* Cu2O(100) with bridging OH at an areal density of 5.6/nm², standing in for copper's native oxide, reaction HfCl4 → HfCl3* + Cl* at a full inhibitor layer of 3-hexyne (bound by hexyne + H* → C6H11*; 2.8 per nm²), less one molecule per cell,, A = 1.43 nm², P = 10 Pa: transition-state theory on r2SCAN+rVV10 (remark: not checked against measurements; from a constrained structure, not a true saddle; the product can fall back, so it assumes a further step that takes 1 s; with estimated vibrations) common logarithm of the net per-site reaction rate in s⁻¹ at 150 °C, competition from other reactions ignored 3.5, common logarithm of the net per-site reaction rate in s⁻¹ at 250 °C, competition from other reactions ignored 2.9, common logarithm of the net per-site reaction rate in s⁻¹ at 350 °C, competition from other reactions ignored 1.2
* rocksalt-structured Al0.67Sc0.33N with substitutional La at a cation fraction of 2.08%, unstressed, disorder represented by a single Al31Sc16LaN48 quasirandom cell: r2SCAN+rVV10 (remark: the same calculation in HSE06 missed its lab check) calculated E_gap (counting any defect levels) 1.47 eV
* amorphous InGaZnO4 of low density (5.24 g/cm³), H atom (neighbours Ga at 1.59 Å (which has 3 O), Zn at 1.91 Å (3 O); nearest O at 2.64 and 2.73 Å) at an O vacancy holding one H (charge -1; as H on metal; the missing O was bonded to 2 In, 1 Ga and 1 Zn; nearest metals Zn at 1.8 Å, Ga at 1.9 Å, In at 2.0 Å, In at 2.6 Å and In at 3.8 Å): LAK on r2SCAN geometries (remark: such values missed their lab check, which had only other elements; a learned potential made the glass; it may ionize in a larger cell; metals trap two of the electrons, and in HSE06 such forms are almost never as stable as charge +1) ²H quadrupole coupling C_Q (eQV_zz/h) 0.086 MHz, EFG asymmetry parameter η 0.04
* V_O near the a-Al2O3/a-InGa3Zn2O8 interface, a-InGa3Zn2O8 side, 2.8 Å from interface 2, local coordination 3 Ga + 1 Zn: DFT-r2SCAN (remark: one site in one model; one charge is only metastable; a lower structure may be missing; the same calculation in HSE06 missed its lab check) +2/+1 trap level above the valence band edge of amorphous InGa3Zn2O8 2.91 eV
* bare Si0.5Ge0.5(100) in the p(2×2) buckled-dimer reconstruction, GeH4 adsorbed, 1.22 nm² supercell: transition-state theory on r2SCAN+rVV10 (remark: not checked against measurements; one random arrangement of the alloy) Arrhenius Ea for molecular desorption at 250 °C 0.40 eV, log10(A_des / s⁻¹) for molecular desorption at 250 °C 14.8, log10 k_des (k_des in s⁻¹) for desorption of the intact molecule at 150 °C 10.0, log10 k_des (k_des in s⁻¹) for desorption of the intact molecule at 250 °C 11.0, log10 k_des (k_des in s⁻¹) for desorption of the intact molecule at 350 °C 11.6, log10 k_des (k_des in s⁻¹) for desorption of the intact molecule at 450 °C 12.0
* amorphous indium-gallium oxide (1:5 In:Ga), O atom (bonded to 2 In and 2 Ga; 2.68 Å from the defect) at an O vacancy holding one H (charge +1; as H on metal; the missing O was bonded to 1 In and 2 Ga; nearest metals Ga at 1.8 Å, In at 2.2 Å, Ga at 2.3 Å, Ga at 3.4 Å and Ga at 3.7 Å): HSE06 on r2SCAN geometries (remark: such values missed their lab check; a learned potential made the glass) ¹⁷O QCC (C_Q) -3.36 MHz
* gaseous Nb(NH2)2, name: diamidoniobium: ωB97M-V//ωB97X-D3(BJ) (remark: not checked against measurements) vertical IP 6.65 eV, adiabatic ionisation energy 6.33 eV, EA_v 0.36 eV, electron affinity E(optimized neutral) − E(optimized anion) 0.47 eV, vertical detachment energy of the anion 0.46 eV
* SiH2N(C(CH3)(NCH3))(CH3) adsorbed on the mixed Ni/Si-terminated NiSi(111) surface: optB88-vdW//rev-vdW-DF2 (remark: the same calculation in rev-vdW-DF2 missed its lab check) energy of formation from CH4(g), NH3(g), SiH4(g) and H2(g) 1.70 eV
* amorphous HfO2 surface at a coverage of 6.7 F atoms per nm², O atom (in C2H3O2; bonded to C, and to Hf of the surface; one of 2 alike) of reacted acetic acid (split into C2H3O2 (on Hf) and H (on O)), adsorption density 0.84 nm⁻²: PBEsol ΔSCF on r2SCAN+rVV10 geometries (remark: not checked against measurements; one small patch, and a learned potential made the glass; the surface is metastable, as it has a lower form; other products may be lower) O 1s BE shift (reference: O attached to C in AcOH vapor) -0.37 eV
* Σ11 (113)[1-10] symmetric tilt grain boundary in diamond-cubic C: DFT-r2SCAN (remark: not checked against measurements) EGB 2.456 J m-2, grain boundary expansion (excess volume per unit area) 0.40 angstrom
* amorphous oxide with a metal composition of In:Ga:Zn = 1:3:2, Zn atom (bonded to 4 O; 2.79 Å from the defect) at interstitial H (charge +1; as a hydroxyl; nearest metals Zn at 2.5 Å, In at 2.7 Å, Zn at 2.8 Å, Ga at 3.0 Å and Zn at 3.0 Å): HSE06 on r2SCAN geometries (remark: such values missed their lab check; a learned potential made the glass) C_Q (e²qQ/h) of ⁶⁷Zn -22.8 MHz
* surface-hydroxylated (0001) α-Al2O3 (areal density of bridging OH = 15.3 nm⁻²), C atom (bonded to 3 H and C; one of 3 alike) of intact adsorbed InEt3, adsorption density 0.73 nm⁻²: r2SCAN on r2SCAN+rVV10 geometries ground-state QTAIM charge of C 0.03 e, final-state Bader charge of C, including the core-hole charge -1.07 e, number of electrons gained by the adsorbate on core-hole formation from Bader analysis, which overestimates the charge transfer 0.08, range (max − min) of C 1s shifts over like atoms in the initial-state approximation 0.11 eV
* gas-phase reaction [Al(OSiMe3)3]2 → 2 Al(OSiMe3)3: a collision-limit estimate on ωB97M-V//PBE0-D3(BJ) (remark: not checked against measurements) log10 of an upper bound on the high-pressure rate constant in s⁻¹ at 200 °C -11.1, log10 of an upper bound on the high-pressure rate constant in s⁻¹ at 300 °C -5.3, log10 of an upper bound on the high-pressure rate constant in s⁻¹ at 400 °C -1.3
* amorphous In-Ga-Zn oxide (In:Ga:Zn = 2:1:2), O atom (bonded to 2 In and 2 Zn; 2.79 Å from the defect) at an O vacancy (charge +2; the missing O was bonded to 2 In and 2 Zn; nearest metals Zn at 1.8 Å, In at 2.3 Å, Zn at 2.9 Å, In at 2.9 Å and Zn at 3.2 Å): LAK on r2SCAN geometries (remark: such values missed their lab check; a learned potential made the glass) ¹⁷O QCC (C_Q) -2.14 MHz
* gas-phase insertion NbH3Cp2 + SiH2 → NbH2(SiH3)Cp2: transition-state theory with Eckart tunneling on PBE0-D3(BJ)//ωB97X-D3(BJ) (remark: the same calculation in ωB97M-V missed its lab check on rates; in ωB97M-V at 300 °C it's limited by collisions, so only an upper bound; overstated, as the saddle lies below the reactants; may be far slower at low pressure) log10 k at 100 °C (high-pressure limit, k in cm³ molecule⁻¹ s⁻¹) -9.4, log10 k at 200 °C (high-pressure limit, k in cm³ molecule⁻¹ s⁻¹) -9.3, log10 k at 300 °C (high-pressure limit, k in cm³ molecule⁻¹ s⁻¹) -9.3, log10 k at 400 °C (high-pressure limit, k in cm³ molecule⁻¹ s⁻¹) -9.2
* reaction SiIN(CH3)2* → N(CH3)2* + SiI* on Si/Ti-terminated C54-TiSi2(131) (axes a < b < c): harmonic transition-state theory on r2SCAN+rVV10//rev-vdW-DF2 (remark: the same calculation in rev-vdW-DF2 missed its lab check on barriers; a bond is so stretched that an adsorbate may be little more than its pieces; the barrier may be far too high, as the path may not begin at the reactant's lowest pose) log10 of the forward rate constant in s⁻¹ at 200 °C -7.6, log10 of the forward rate constant in s⁻¹ at 300 °C -3.8, log10 of the forward rate constant in s⁻¹ at 400 °C -1.1
* clean Si(100)-p(2×2) surface with asymmetric dimers, Sn atom (in Cl2Sn; bonded to 2 Cl, and to Si of the surface) of reacted SnCl4 (split into Cl2Sn (on Si) and 2 × Cl (on Si)), adsorption density 0.85 nm⁻²: r2SCAN ΔSCF on r2SCAN+rVV10 geometries (remark: not checked against measurements; other products may be lower) initial-state Sn 3d5/2 chemical shift referenced to Sn bonded to 4 Cl atoms in the free SnCl4 molecule -0.65 eV
* splitting of chemisorbed SiHCl2 into adsorbed SiHCl and a chlorine adatom on Si-terminated NbSi2(10-12): optB88-vdW//rev-vdW-DF2 (remark: not checked against measurements) reaction energy relative to isolated adsorbed species, without coadsorbate interactions -0.52 eV
* gas-phase reaction P(OMe)3 → P(OMe)2 + OMe: a collision-limit estimate on r2SCAN-D4//PBE0-D3(BJ) (remark: not checked against measurements) log10 of an upper bound on the high-pressure rate constant in s⁻¹ at 200 °C -20.0, log10 of an upper bound on the high-pressure rate constant in s⁻¹ at 300 °C -13.2, log10 of an upper bound on the high-pressure rate constant in s⁻¹ at 400 °C -8.4
* CO on the dehydroxylated, siloxane-bridged α-quartz SiO2(0001) surface, undissociated, 0.70 molecules/nm²: r2SCAN+rVV10 surface distortion energy 0.00 eV, energy cost of distorting the adsorbate from its free geometry to its adsorbed geometry 0.00 eV, interaction term of the adsorption energy, with adsorbate and surface in their deformed geometries -0.13 eV, nonlocal dispersion contribution to the adsorption energy -0.08 eV, change in zero-point energy upon adsorption 0.02 eV, maximum adsorbate vibrational wavenumber (harmonic approximation) 2191 cm⁻¹
* fluorinated wz-ZnO(10-10), 11.9 F nm⁻², reaction Zn(C2H5)* + F* → Zn vacancy + ZnF(C2H5)(g) at a top Zn atom (originally bonded to 4 F and 1 O), 1.34 nm² surface cell: HSE06-D3(BJ)//r2SCAN+rVV10 (remark: not checked against measurements; the surface is metastable, as it has a lower form) etch product desorption energy 1.74 eV
* bixbyite In2O3 (Ia-3), P on In's site, charge +2, on the In site with 6 O at 2.13 to 2.23 Å, atom: O with 1 P at 1.56 Å, 1.6 Å from the defect: PBEsol ΔSCF on r2SCAN geometries (remark: such values missed their lab check) binding-energy shift of the O 1s photoemission peak from its position in the defect-free material 1.65 eV
* an isolated pair of neutral Al and K atoms, lowest electronic state found, spin-unrestricted: scalar-relativistic CCSD(T) (remark: unlike r2SCAN's) excess of α over β electrons at an interatomic distance of 0.15 Å 0.00, excess of α over β electrons at an interatomic distance of 0.5 Å 2, excess of α over β electrons at an interatomic distance of 0.6 Å 2, excess of α over β electrons at an interatomic distance of 0.7 Å 2, excess of α over β electrons at an interatomic distance of 0.8 Å 2
* Cl at a Σ = 7 (321)[-111] symmetric tilt boundary in BCC Mo, areal solute density 1/0.93 nm⁻²: DFT-r2SCAN (remark: not checked against measurements) surface segregation energy from a substitutional site in bulk Mo, solute at its most stable site on either fracture surface (negative if bound) -6.67 eV